First-principles data

Sc2MgC [R-3m] by DFT (r2SCAN) → G 44.0 GPa, elastic modulus (E) 108 GPa, negative ratio of transverse to axial strain 0.23, volumetric mass density 2.72 g/cm^3, inverse volume compressibility 66.4 GPa, universal anisotropic index 1.5
CaAg11Al [C2/m] by DFT (r2SCAN) → interband imaginary permittivity ε″ at 3 eV 2.5, interband imaginary permittivity ε″ at 5 eV 4.1
Mg4Pd2In5 [P2/m] by DFT (r2SCAN) → G 24.5 GPa, elastic modulus (E) 64.4 GPa, negative ratio of transverse to axial strain 0.31, volumetric mass density 6.37 g/cm^3, inverse volume compressibility 57.5 GPa, universal anisotropic index 0.51
Mg3Ru2CuSn3 [P-62m] by DFT (r2SCAN) → magnitude of the Ru quadrupole coupling constant 75.9 MHz, max. NQR freq. (Ru) 22.8 MHz, principal component of the electric field gradient at the copper site 3.09 ×10²¹ V/m², EFG asymmetry parameter η at the Cu site 0.00, magnitude of the Cu quadrupole coupling constant 16.4 MHz, max. NQR freq. (Cu) 8.21 MHz
Ba6PtAgIn [P312] by DFT (r2SCAN) → formation energy per atom -0.37 eV/atom
AgAl3 [R-3m] by DFT (r2SCAN) → calculated energy gap 0.00 eV
CsTlCeBr6 [P-31c] by r2SCAN+rVV10 → formation energy per atom -1.64 eV/atom
Ba2Zn4Ga3Sn [P-4m2] by DFT (r2SCAN) → optical absorption per unit volume of a small spherical particle in water between 400 and 700 nm 15 μm²/μm³, optical absorption per unit volume of a small spherical particle in water between 700 and 1350 nm 7.1 μm²/μm³
Pt6Ga8Si [R-3] by DFT (r2SCAN) → 11 component of the elastic stiffness tensor in Voigt notation 205 GPa, 12 component of the elastic stiffness tensor in Voigt notation 125 GPa, 13 component of the elastic stiffness tensor in Voigt notation 130 GPa, 33 component of the elastic stiffness tensor in Voigt notation 218 GPa, 44 component of the elastic stiffness tensor in Voigt notation 55.3 GPa, 14 component of the elastic stiffness tensor in Voigt notation 0.1 GPa
ZnSb2Te [R3m] by r2SCAN+rVV10 shifted to the HSE06 gap → calculated blueshift of the absorption onset from the bandgap 0.21 eV, photon energy at which the direct absorption coefficient reaches 10 μm⁻¹ 1.47 eV, direct-transition absorption coefficient α(589 nm) 26 per μm, limiting efficiency of a 0.5-micrometre-thick solar cell based on the direct absorption spectrum 3.9 %
ScFeCoSi2 [I-4m2] by DFT (r2SCAN) → unscreened free-electron (Drude) plasma energy 4.43 eV, smallest principal Drude plasma energy ħω_p 3.87 eV, lowest plasmon excitation energy 18.92 eV, plasmonic quality factor −ε1/ε2 at 633 nm 0.07, absorptance averaged over the solar spectrum in the opaque limit 48 %, T_lum (film thickness 10 nm) 40 %
C16H10CdN4O4S2 [P-1] by r2SCAN+rVV10 → electron density-of-states effective mass 9.4 m_e, conduction-band effective DOS at 300 K 7.2e+20 per cm³, spacing of the two lowest CBs 0.00 eV, hole effective mass 6.9 m_e, mdh* 5.9 m_e, hole effective density of states (Nv) at 300 K 3.6e+20 per cm³